First-principles data

1. SrCaSn in Pnma: r2SCAN nearest neighbours (Ca–Sn) 3.19 Å, nearest neighbours (Sr–Sn) 3.47 Å
2. Rb₂Mg₃O₄ in C2/c: r2SCAN hole mass (along b) 4.1 m_e, hole mass (along c) 10 m_e, hole mass (normal to the bc plane) 40 m_e
3. Y₄RhTe₂Se in P2/m: r²SCAN+rVV10 mean Bader charge (Y) 1.70 e, mean Bader charge (Rh) -2.39 e, mean Bader charge (Te) -1.42 e, mean Bader charge (Se) -1.56 e
4. CuZnSe₂ in P3m1: r2SCAN nearest neighbours (Cu–Se) 2.38 Å, nearest neighbours (Zn–Se) 2.42 Å
5. La4IrAg3 in P4/mmm: r2SCAN volume 26.5 Å³/atom
6. K₃La₂YS₆ in C2/m: r²SCAN+rVV10 electrons per atom (filled shells, K 3p) 6.0, band centre from the valence band top (filled shells, K 3p) -12.47 eV, electrons per atom (filled shells, La 5d) 1.7, electrons per atom (filled shells, La 4f) 0.2, band centre from the valence band top (filled shells, La 4f) -0.63 eV, electrons per atom (filled shells, Y 4d) 1.7
7. C₁₂H₁₇NO₃S in P-1: r²SCAN+rVV10 electrons per atom (filled shells, C 2p) 2.9, band centre from the valence band top (filled shells, C 2p) -4.47 eV, electrons per atom (filled shells, H 1s) 0.7, band centre from the valence band top (filled shells, H 1s) -4.94 eV, electrons per atom (filled shells, O 2p) 4.8, band centre from the valence band top (filled shells, O 2p) -2.95 eV
8. Li₂RuO₄ in P4₁22: r2SCAN states at the Fermi level per eV per atom of its element (Ru 4d) 0.52, states at the Fermi level per eV per atom of its element (O 2p) 0.17